crystal & space group & system & method & remark & result \\
\hline
LiFeP & P4/nmm & - & PBE & doubtful: it includes the strain energy of another functional's geometry & enthalpy of formation -0.67 eV per atom \\
Hg4Cd4Se4Te3S & Imm2 & - & PBE & - & mixing energy relative to HgCdSeTe and HgCdSeS in the Pmm2 structure 8.536 meV atom⁻¹ \\
MoSeTe & P3m1 & - & PET-OMat-S+D3(BJ) (machine-learned potential) & - & enthalpy of formation -0.46 eV per atom \\
S2W & - & neutral S-site vacancy (V_S) in a sheet, 36-atom cell & HSE06 & - & computed widest DOS gap near the Fermi level E_F 2.005 eV; computed electronic gap between occupied and empty levels 2.005 eV \\
PdPtSi2(010) surface & Pmn21 & 16.6 Å film & vdW-DF & - & density of electronic states g(E) within roughly 0.2 eV on either side of the Fermi level 0.408 states/eV per atom \\
Cu3Zn(11-20) surface & R-3m & 7.6 Å film & PBE & doubtful: it includes the strain energy of another functional's geometry & γ_surf 1.31 J m⁻² \\
PtSn4(001) surface & Ccce & 12.8 Å film & r²SCAN & - & density of electronic states g(E) within roughly 0.2 eV on either side of the Fermi level 0.434 states/eV per atom \\
HfN4Zr2 & Imma & - & revPBE & doubtful & reciprocal of the direction-averaged inverse hole effective mass 0.631 mₑ \\